## LiSm2OsO6 (space group P21/c)
r²SCAN results
energy separation to the next valence band of the same spin: 0.11 eV

## KCuCoBr5 (space group C2/c)
r2SCAN+U+rVV10 results
energy separation to the next valence band of the same spin: 0.00 eV

## As1 Cl1 Co1 O2 (space group P21/m, No. 11)
r2SCAN+U results
energy separation to the next valence band of the same spin: 0.39 eV

## Cs2Np2SnSe6 (space group C2/m)
r2SCAN+rVV10 results
energy separation to the next valence band of the same spin: 0.00 eV

## Ca1 Ni1 O9 P2 Sn1 (space group Pnma, No. 62)
r2SCAN+U results
energy separation to the next valence band of the same spin: 0.00 eV

## Co1 F6 Pb1 Rb2 (space group C2/m, No. 12)
r2SCAN+U results
energy separation to the next valence band of the same spin: 0.01 eV

## F9 Li2 Pu1 Rb3 (space group P-3m1, No. 164)
r²SCAN results
energy separation to the next valence band of the same spin: 0.21 eV
energy spacing ΔE between the α- and β-spin valence-band tops: 1.12 eV

## Te4 V1 (space group P4/mcc, No. 124)
r2SCAN+rVV10 results
energy separation to the next valence band of the same spin: 0.00 eV

## Cr1 F3 K1 (space group C2/m, No. 12)
r2SCAN+U results
energy separation to the next valence band of the same spin: 0.09 eV

## Ca3 Ni2 O12 V3 (space group I-42d, No. 122)
r2SCAN+U results
energy separation to the next valence band of the same spin: 0.00 eV
energy spacing ΔE between the α- and β-spin valence-band tops: 2.04 eV

## Cl3 Cs1 Cu1 (space group P6122, No. 178)
r2SCAN+rVV10 results
energy separation to the next valence band of the same spin: 0.00 eV

## Cs3 Pu2 Sc1 Te6 (space group C2/m, No. 12)
r2SCAN+rVV10 results
energy separation to the next valence band of the same spin: 0.15 eV